Calculated properties

When polar orthorhombic (Pca21) Hf0.5Zr0.5O2 with Ga on 3.12% of the cation sites and Ta on 3.12% of the cation sites (stress-free, one quasi-random Hf15Zr15GaTaO64 cell, lowest unconstrained path found for polarization reversal in 32 formula units) is calculated with GGA-PBEsol (remark: not checked against measurements), the barrier height for polarization switching is 38.8 meV per formula unit. When wurtzite GaN with 4.17% Nd on the cation sublattice (σ = 0, Ga₄₆Nd₂N₄₈ SQS (one configuration), homogeneous P reversal, wurtzite → h-BN-like → inverted wurtzite) is calculated with r²SCAN (remark: not checked against measurements), the barrier height for polarization switching is 469.8 meV per formula unit, the end-point energy difference of the switching path (final minus initial) at fixed dopant arrangement is 0.0 meV per formula unit and the c-axis spontaneous polarization, half the polarization change on switching is 130.4 μC cm⁻².